Computed values

## Ti2AlC(0001)/titanium hydride (101)
r²SCAN+rVV10 results
work of separation per unit area: 3.88 J/m²
minimum interfacial distance: 1.90 Å
contact potential: 0.63 eV

## Pbcn CaNb2O6(100) on I-42d MgSiAs2(100)
r²SCAN+rVV10 results
work of separation per unit area: 1.45 J/m²
minimum interfacial distance: 1.71 Å
interface dipole: -4.45 eV

## titanium nitride (001) on a dinickel silicide (210) (Co2Si structure) substrate
r²SCAN+rVV10 results
interface separation energy: 2.03 J/m²
work of adhesion (capped at twice the metal surface energy): 2.03 J/m²
separation between the metal and substrate slabs: 1.93 Å

## lanthanum lutetium oxide (100)/magnesium aluminate (110)
r²SCAN+rVV10 results
work of separation per unit area: 2.84 J/m²
minimum interfacial distance: 1.80 Å
interface dipole: -0.77 eV

## LiZn(100)/InGaSb2(100) [zincblende (110)]
r²SCAN+rVV10 results
remark: this method failed a lab check: work of separation
work of separation per unit area: 1.17 J/m²

## cubic tantalum nitride (100)/ferroelectric orthorhombic zirconia(100)
r²SCAN+rVV10 results
remark: this method failed a lab check: work of separation
work of separation per unit area: 2.55 J/m²

## Ibam V6Si5(010) on P63mc CdSe(11-20)
r²SCAN+rVV10 results
remark: this method failed a lab check: work of separation
work of separation per unit area: 1.36 J/m²

## diiridium phosphide (110)/c-BN(110)
r²SCAN+rVV10 results
remark: this method failed a lab check: work of separation
work of separation per unit area: 1.34 J/m²